Calculated properties

At the PBEsol+D3(BJ) level, a Pb_Al center (site 1 of 2) in β-aluminium trifluoride (substitution level 1/6) shows a M_tot per cell of 0.998 μ_B and a largest local magnetic moment (spin contribution) of 0.328 μ_B.